We ran harmonic transition-state theory on optB88-vdW//rev-vdW-DF2 on SiH3Cl* → SiH3* + Cl* on Si-terminated IrSi(011) (b < a < c) with 5.1 F nm⁻² preadsorbed (1.57 nm² cell) (remark: the same calculation in rev-vdW-DF2 missed its lab check on clean surfaces' barriers) and found that its lg(k_rev/s⁻¹) at 300 °C, site-normalised, unit coverages is -8.1 and its log10(s_r) at 300 °C, with s_r the reactive sticking coefficient without blocking by the layer is -14.0.